Formula, Case, Theory, NH displacement along the outward normal at t = 5.43 fs [Å], NH displacement along the outward normal at t = 11.43 fs [Å], NH displacement along the outward normal at t = 20.79 fs [Å], NH displacement along the outward normal at t = 32.24 fs [Å], NH displacement along the outward normal at t = 42.5 fs [Å], NH displacement along the outward normal at t = 53.44 fs [Å]
β-Si3N4(0001) with 6.0 F per nm² and 6.0 NH per nm², "recoil ejection of NH from the surface, kick 25° from the outward normal at a random open azimuth to the group NH as a whole, which has 2 N-Si bonds to the surface and whose N lies 1.32 Å below the highest atom, 1.50 nm² cell at 0 K, one trajectory after a recoil of 11.47 eV", r2SCAN molecular dynamics, 0.57, 1.03, 1.54, 2.03, 2.50, 3.03